First-principles data

| Compound | Space group | System | Method | Remark | Result | experiment |
|---|---|---|---|---|---|---|
| h-boron nitride | - | +1.6% uniaxial strain along [1-100] | HSE06@PBE | - | computed E_gap 4.71 eV | unstrained BN (hexagonal, P63/mmc): band gap = 6.4 eV (approximate) |
| Ti4InAlN2 | P-6m2 | +2.4% biaxial strain in the (11-20) plane | PBEsol | - | D(E) averaged from about 0.2 eV below to about 0.2 eV above EF 0.508 states/eV per atom; ΔE vs. the undeformed cell 15.61 meV atom⁻¹; mean in-plane stress σ∥ (positive = tensile) 7.516 GPa | - |
| zirconium orthogermanate (ZrGeO4) | P-4m2 | - | GW (G0W0 from PBEsol) | - | computed E_gap 2.27 eV | - |
| Hf2ZrNbS8 | P-3m1 | - | r²SCAN | doubtful: it includes the strain energy of another functional's geometry | heat of formation -1.62 eV per atom | - |